r2SCAN+U gives Li2Zn6FeAlO8(CO3)2 (#7) a largest atomic moment of 3.77 μB, a magnetisation of 0.00 T and a lead of parallel spins over the best other order of -229 meV per magnetic atom.